First-principles data

When Ti4CoPd [Cmmm] is calculated with PET-OMat-S (machine-learned potential), the shear modulus (Hill average) is 56.43 GPa, the Young's modulus (Hill average) is 148.7 GPa, the Poisson's ratio (Hill average) is 0.318, the longitudinal speed of sound in a polycrystal is 5.711 km/s, the transverse speed of sound in a polycrystal is 2.952 km/s and the elastic Debye temperature is 396.8 K.
When CaCu2Al3 [P6/mmm] is calculated with PET-OMAD-S (machine-learned potential), the shear modulus (Hill average) is 54.26 GPa, the Young's modulus (Hill average) is 132.9 GPa, the elastic constant C11 is 138.3 GPa, the elastic constant C12 is 37.79 GPa, the elastic constant C13 is 50.62 GPa and the elastic constant C33 is 176.5 GPa.
We ran SG4 on MgPt6Cu [Fm-3m] and found that its shear modulus (Hill average) is 91.50 GPa, its Young's modulus (Hill average) is 243.4 GPa, its elastic constant C11 is 322.2 GPa, its elastic constant C12 is 197.5 GPa, its elastic constant C44 is 118.3 GPa and its Poisson's ratio (Hill average) is 0.330.
When PdZn2 [P4/mmm] is calculated with DFT (PBEsol), the shear modulus (Hill average) is 29.82 GPa, the Young's modulus (Hill average) is 81.87 GPa, the highest zone-centre vibration of the computed cell is 281.8 cm⁻¹, the Poisson's ratio (Hill average) is 0.372, the longitudinal speed of sound in a polycrystal is 4.350 km/s and the transverse speed of sound in a polycrystal is 1.961 km/s.
We ran PET-OMAD-S (machine-learned potential) on Al2SiSe [I-42d] and found that its shear modulus (Hill average) is 30.96 GPa, its Young's modulus (Hill average) is 79.56 GPa, its elastic constant C11 is 87.82 GPa, its elastic constant C12 is 50.59 GPa, its elastic constant C13 is 46.01 GPa and its elastic constant C33 is 93.94 GPa.
We ran PET-OMAD-S (machine-learned potential) on CaTlSbBr3Cl3 [P1] and found that its shear modulus (Hill average) is 5.07 GPa, its Young's modulus (Hill average) is 13.67 GPa, its highest zone-centre vibration of the computed cell is 234.8 cm⁻¹, its energy of mixing from CaTlSbCl6 and CaTlSbBr6 in the P312 structure is 0.411 meV/atom, its Poisson's ratio (Hill average) is 0.348 and its longitudinal speed of sound in a polycrystal is 2.358 km/s.
We ran PET-MAD-S 1.6 (machine-learned potential) on NaLiSn2F6 [R3] and found that its shear modulus (Hill average) is 8.69 GPa, its Young's modulus (Hill average) is 22.77 GPa, its elastic constant C11 is 44.05 GPa, its elastic constant C12 is 24.87 GPa, its elastic constant C13 is 7.49 GPa and its elastic constant C33 is 25.74 GPa.
When Pt5Zn [C2/m] is calculated with MACE-MPA-0 (machine-learned potential), the shear modulus (Hill average) is 62.54 GPa, the Young's modulus (Hill average) is 172.0 GPa, the Poisson's ratio (Hill average) is 0.375, the longitudinal speed of sound in a polycrystal is 4.074 km/s, the transverse speed of sound in a polycrystal is 1.823 km/s and the elastic Debye temperature is 246.6 K.
When Cs4Au2PAs [Amm2] is calculated with PET-MAD-S 1.6 (machine-learned potential), the shear modulus (Hill average) is 6.63 GPa, the Young's modulus (Hill average) is 17.65 GPa, the highest zone-centre vibration of the computed cell is 281.6 cm⁻¹, the Poisson's ratio (Hill average) is 0.332, the longitudinal speed of sound in a polycrystal is 2.110 km/s and the transverse speed of sound in a polycrystal is 1.058 km/s.
We ran DFT (PBEsol) on Cd3Hg3Se5Te [P3m1] and found that its shear modulus (Hill average) is 14.37 GPa, its Young's modulus (Hill average) is 39.30 GPa, its elastic constant C11 is 73.80 GPa, its elastic constant C12 is 40.21 GPa, its elastic constant C13 is 35.05 GPa and its elastic constant C33 is 77.98 GPa.
We ran PET-MAD-S 1.6+D3(BJ) (machine-learned potential) on P2Se [P21/m] and found that its shear modulus (Hill average) is 26.49 GPa, its Young's modulus (Hill average) is 60.51 GPa and its Poisson's ratio (Hill average) is 0.142.
We ran DFT (PBEsol) on In3GaSb2As2 [P3m1] and found that its shear modulus (Hill average) is 22.24 GPa, its Young's modulus (Hill average) is 57.94 GPa, its elastic constant C11 is 77.77 GPa, its elastic constant C12 is 36.25 GPa, its elastic constant C13 is 27.62 GPa and its elastic constant C33 is 102.7 GPa.
We ran AM05 on Ba2ZnSeO6 [Fm-3m] and found that its shear modulus (Hill average) is 55.46 GPa, its Young's modulus (Hill average) is 145.2 GPa, its elastic constant C11 is 160.2 GPa, its elastic constant C12 is 109.5 GPa, its elastic constant C44 is 93.00 GPa and its Poisson's ratio (Hill average) is 0.309.
We ran DFT (PBEsol) on In4NP2As [Amm2] and found that its shear modulus (Hill average) is 28.01 GPa, its Young's modulus (Hill average) is 74.18 GPa, its Poisson's ratio (Hill average) is 0.324, its Vickers hardness (empirical estimate) is 4.230 GPa, its longitudinal speed of sound in a polycrystal is 4.447 km/s and its transverse speed of sound in a polycrystal is 2.269 km/s.
We ran PET-OMAD-S (machine-learned potential) on BaCu2InS4 [I-42m] and found that its shear modulus (Hill average) is 21.91 GPa, its Young's modulus (Hill average) is 58.62 GPa, its elastic constant C11 is 114.2 GPa, its elastic constant C12 is 64.94 GPa, its elastic constant C13 is 41.77 GPa and its elastic constant C33 is 60.91 GPa.
We ran DFT (PBEsol) on Cd2Hg2ZnSe5 [Imm2] and found that its shear modulus (Hill average) is 16.58 GPa, its Young's modulus (Hill average) is 45.13 GPa, its Poisson's ratio (Hill average) is 0.361, its longitudinal speed of sound in a polycrystal is 3.385 km/s, its transverse speed of sound in a polycrystal is 1.580 km/s and its elastic Debye temperature is 176.2 K.
We ran MACE-MPA-0 (machine-learned potential) on PdAuSn4 [P4/mmm] and found that its shear modulus (Hill average) is 19.15 GPa, its Young's modulus (Hill average) is 52.73 GPa, its elastic constant C11 is 95.05 GPa, its elastic constant C12 is 64.44 GPa, its elastic constant C13 is 53.55 GPa and its elastic constant C33 is 107.5 GPa.
We ran PET-OMat-S (machine-learned potential) on CaRh2Zn2B [P4/mmm] and found that its shear modulus (Hill average) is 59.21 GPa, its Young's modulus (Hill average) is 150.4 GPa, its elastic constant C11 is 267.2 GPa, its elastic constant C12 is 63.50 GPa, its elastic constant C13 is 50.42 GPa and its elastic constant C33 is 154.4 GPa.
We ran MACE-MPA-0 (machine-learned potential) on NaCd2GaO4 [I-42m] and found that its shear modulus (Hill average) is 24.02 GPa, its Young's modulus (Hill average) is 65.32 GPa, its elastic constant C11 is 118.1 GPa, its elastic constant C12 is 65.22 GPa, its elastic constant C13 is 72.09 GPa and its elastic constant C33 is 74.30 GPa.
When Rb2CaMgAs2 [P-4m2] is calculated with DFT (PBEsol), the shear modulus (Hill average) is 14.56 GPa, the Young's modulus (Hill average) is 36.55 GPa, the elastic constant C11 is 52.93 GPa, the elastic constant C12 is 11.32 GPa and the elastic constant C13 is 14.98 GPa.
When Ti3Ta3C4N2 [P4mm] is calculated with PET-OMAD-S (machine-learned potential), the shear modulus (Hill average) is 161.5 GPa, the Young's modulus (Hill average) is 406.6 GPa, the elastic constant C11 is 484.3 GPa, the elastic constant C12 is 240.0 GPa, the elastic constant C13 is 117.6 GPa and the elastic constant C33 is 613.6 GPa.
When ZrAu4 [I4/m] is calculated with PET-OMat-S (machine-learned potential), the shear modulus (Hill average) is 37.12 GPa, the Young's modulus (Hill average) is 102.4 GPa, the elastic constant C11 is 172.9 GPa, the elastic constant C12 is 125.1 GPa, the elastic constant C13 is 125.8 GPa and the elastic constant C33 is 176.3 GPa.
We ran DFT (PBEsol) on BaAl2TiO6 [R-3] and found that its shear modulus (Hill average) is 55.92 GPa, its Young's modulus (Hill average) is 144.8 GPa, its elastic constant C11 is 278.9 GPa, its elastic constant C12 is 80.31 GPa and its elastic constant C13 is 39.06 GPa.
We ran DFT (PBEsol) on ZrSi2C3 [Imm2] and found that its shear modulus (Hill average) is 58.26 GPa, its Young's modulus (Hill average) is 158.3 GPa, its Poisson's ratio (Hill average) is 0.358, its longitudinal speed of sound in a polycrystal is 7.920 km/s and its transverse speed of sound in a polycrystal is 3.719 km/s.